Calculated properties

compound  space group  system  method  remark  result
C20H8O2  P21/c  -  r2SCAN+D3(BJ)  doubtful  mean electron mass 3.78 m_e
W2NbGe2  P4/mbm  -  r²SCAN  -  volume 16 Å³/atom
tetragonal Pb$_3$SnSe$_2$Te$_2$  P4/mmm, tetragonal  -0.75% axial strain in the [110] direction  r²SCAN  -  calculated band gap 0.0 eV
tetragonal ZrIr$_2$SiGe  I4mm, tetragonal  -1.5% axial strain in the [001] direction  r²SCAN  -  density of states within about 0.4 eV of the Fermi level 0.340 states/eV per atom; energy relative to the unstrained cell 3.336 meV/atom; uniaxial stress, positive in tension -4.411 GPa
triclinic TeSe$_3$O  P1, triclinic  +3% axial strain in the [010] direction  PBEsol  doubtful  mean electron mass 0.70 m_e
Cd2SnGeAs4  I-42m  +4.5% shear strain between [110] and [001]  r²SCAN  -  density of states within about 0.2 eV of the Fermi level 0.073 states/eV per atom; energy relative to the unstrained cell 5.944 meV/atom; shear stress 1.563 GPa
trigonal Co$_3$Pt$_4$Cu$_5$  P3m1, trigonal  at the lattice parameters of Co$_3$Ag$_4$Cu$_5$  PBEsol  -  elastic constant C13 109.4 GPa; elastic constant C33 280.6 GPa; elastic constant C44 40.34 GPa; largest spin moment on one atom 1.873 μB; Poisson's ratio (Hill average) 0.333; longitudinal speed of sound in a polycrystal 4.559 km/s
orthorhombic ordered InP$_{0.6}$Sb$_{0.4}$  Imm2, orthorhombic  under biaxial strain of +3% in the (001) plane  r²SCAN  -  volume 30 Å³/atom
C11b Cr$_2$Al  -  -1% axial strain in the [100] direction  PET-MAD-S 1.6 (machine-learned potential)  -  volume 12 Å³/atom
Ag2InGaS4  I-42m  -  HSE06  -  calculated smallest direct gap 1.578 eV
tetragonal Sc$_2$OS$_2$  P4/nmm, tetragonal  under biaxial strain of +1.2% in the (001) plane  PBEsol  -  density of states within about 0.2 eV of the Fermi level 0.192 states/eV per atom; energy relative to the unstrained cell 3.118 meV/atom; mean in-plane stress, positive in tension 2.524 GPa
Au4CoGa  Cmmm  -  r2SCAN+rVV10  -  energy of formation 0.0 eV/atom
Ba2La2S5  Ima2  -  HSE06  -  calculated band gap 3.1 eV
B2 PdIn  -  -  HSE06  -  density of states within about 0.2 eV of the Fermi level 0.249 states/eV per atom; mean Fermi velocity 14.45 10⁵ m/s
PtNi7  P-6m2  +0.5% uniaxial strain along [11-20]  HSE06  doubtful: the cell isn't fully relaxed  volume 12 Å³/atom
trigonal ordered Sn$_{0.5}$Si$_{0.5}$O$_2$  P312, trigonal  -  r²SCAN  -  mean electron mass 0.62 m_e